Q: What does DD-RSH-CAM give for a Sb substitutional on Zn in ordered ZnSe0.25S0.75 (#215) (an ordered alloy)?
A: The distance from the Sb atom to its nearest neighbour, S (charge 0) is 2.59 Å, the displacement of the Sb atom from the lattice site (charge 0) is 0.71 Å, the distance from the Sb atom to its nearest neighbour, S (charge -1) is 2.65 Å and the displacement of the Sb atom from the lattice site (charge -1) is 0.74 Å.

Task: estimate the r²SCAN result for V_O with 2 N substituting for 2 adjacent O, near the amorphous SiO2/amorphous InGaZnO4 interface (1.6 Å into the amorphous SiO2 from interface 1) (remark: one site in one model; one charge is only metastable; includes a wider rearrangement of the stack; an unsure charge correction; the same calculation in HSE06 missed its lab check).
Answer: transition level above valence band of amorphous InGaZnO4 (+6/+5) -0.48 eV, transition level above valence band of amorphous InGaZnO4 (+6/+4) -0.47 eV and transition level above valence band of amorphous InGaZnO4 (+5/+4) -0.46 eV

Q: What does r2SCAN-D4/SMD//B3LYP-D4 give for the scission by aqueous OH⁻ of the Hf–N bond in a HfF3-NH2 cluster modeling the oxidized surface of hafnium nitride (3 further explicit waters, etchant at 1 mol/L, hydrolysis) (remark: this method missed its lab check; the metal has fewer neighbors than in many solids, so may react far more easily than its film; the metal may hold too few waters; ωB97M-V's barriers on metals are below measured ones)?
A: The Gibbs energy barrier at 25 °C (largest rise from the reactants or any minimum reached first) is 47.4 kJ/mol and the log10 of the Eyring rate per bond in s⁻¹ (25 °C, 1 mol/L of etchant) is 4.5.

Q: What does RPBE//rev-vdW-DF2 give for the reaction SiH2I2* → SiHI2* + H* on Si-terminated PtSi(011) (axes b < a < c) precovered with 3.8 CH3 per nm² (1.58 nm² cell) (remark: the reactant is unbound in this method, so this means little)?
A: The activation barrier from the adsorbed reactant is 0.02 eV.

Task: estimate the r2SCAN molecular dynamics result for the recoil ejection of H2O from the surface of bare amorphous HfO2 plus 7.5 HCl/nm² (kick along the outward normal to the group H2O as a whole, which has no covalent bonds to the surface and whose O lies 0.14 Å below the highest atom, 1.19 nm² cell at 0 K) (remark: not checked against measurements; a learned potential made the glass).
Answer: outward kinetic energy left to the H2O once it has escaped (estimated after a recoil of 0.7638 eV) 0.11 eV and outward kinetic energy left to the H2O once it has escaped (estimated after a recoil of 1.273 eV) 0.63 eV

Task: estimate the r²SCAN result for an O atom (bonded to 1 Ga and 2 Zn; to 1 Ga and 3 Zn without the defect; 3.38 Å from the defect) at an O vacancy holding two H (charge +2; as one H on metal and a hydroxyl; the missing O was bonded to 2 Ga and 1 Zn; nearest metals Ga at 1.7 Å, Ga at 1.9 Å, Zn at 2.3 Å, Zn at 2.7 Å and Ga at 3.4 Å) in amorphous Ga-Zn-O with Ga:Zn = 1:1 (remark: such values missed their lab check; a learned potential made the glass).
Answer: quadrupole coupling C_Q of ¹⁷O 4.68 MHz and field-gradient asymmetry η 0.38

Task: estimate the DD-PBE0 + transition-state theory with r2SCAN prefactors result for missing oxygen atom in a low-density amorphous InGaZnO4 network of 5.24 g/cm³ (mean over sites) (remark: a learned potential made the glass; not checked against measurements).
Answer: log10 of the lowest-barrier hop's rate per second (charge +2, the vacancy moves, at 100 °C) 2.6 and log10 of the lowest-barrier hop's rate per second (charge +2, the vacancy moves, at 250 °C) 5.6

Q: What does r²SCAN give for an O atom (bonded to 1 In, 1 Ga and 1 Zn; 3.14 Å from the defect) at an O vacancy holding one H (charge -1; as H on metal; the missing O was bonded to 1 In and 2 Zn; nearest metals Zn at 1.8 Å, In at 1.9 Å, Zn at 1.9 Å, In at 3.1 Å and Ga at 3.5 Å) in amorphous 3:1:2 indium-gallium-zinc oxide (remark: not checked against measurements; a learned potential made the glass; it may ionize in a larger cell; metals trap two of the electrons, and in HSE06 such forms are almost never as stable as charge +1; without the cell's charged background, about 0.2 eV higher per unit of positive charge; with the core hole its sign may differ)?
A: The initial-state O 1s binding-energy shift (relative to its element's mean in the defect-free film) is -0.18 eV and the initial-state O 1s binding-energy shift (relative to the same atom without the defect) is 0.05 eV.

Q: What does rev-vdW-DF2 give for the band of the Ru-C stretch of CH bonded to two C and Ru (the lower in wavenumber of 2 such; one mode per cell) at the reacting site before the step O-H* + O-Ru(EtCp)* → (O)2Ru* + EtCpH (earlier: Ru(EtCp)(dmpd) binds at O-H and loses dmpd as Hdmpd; dmpd = 2,4-dimethylpentadienyl) on amorphous SiO2 with 4.1 OH per nm² (1.5 nm² cell) (remark: not checked against measurements; one small patch, and a learned potential made the glass)?
A: The infrared intensity (per cell, field normal to the surface) is 0.1 km/mol.

Q: What does PBEsol on r2SCAN geometries give for a Cu substitutional on Pt in Al2Pt (#225) (remark: not checked against measurements)?
A: The solution energy (against bulk Cu and bulk Pt) is 2.04 eV.

Q: What does r2SCAN ΔSCF on HSE06 geometries give for a Si atom (bonded to 3 O at 1.62 to 1.64 Å and 1 Si at 2.42 Å; 1.4 Å from the defect's centre; 6.1 Å into the amorphous SiO2 from the interface) at an O vacancy (charge 0; 6.2 Å into the amorphous SiO2 from the interface) in a stack of monoclinic-phase (001) HfO2 on top of a-SiO2 (remark: atoms' shifts narrowly missed their lab check; one small model of the interface; the frozen core made Si's shifts 12% too large in test molecules)?
A: The core-level Si 2p binding-energy shift (relative to the mean line inside the amorphous SiO2 without the defect) is -0.85 eV.

Q: What does HSE give for Fe on W's site beside O on Se's site in free-standing monolayer 2H-WSe2 (remark: such sites, shapes and spins missed their lab check)?
A: The distance from the Fe atom to its nearest neighbour, O (charge +1) is 2.17 Å, the Bader charge of the Fe atom (charge +1) is 0.96 e, the distance from the O atom to its nearest neighbour, W (charge +1) is 2.00 Å, the Bader charge of the O atom (charge +1) is -1.16 e, the distance from the Fe atom to its nearest neighbour, O (charge 0) is 2.12 Å and the Bader charge of the Fe atom (charge 0) is 1.11 e.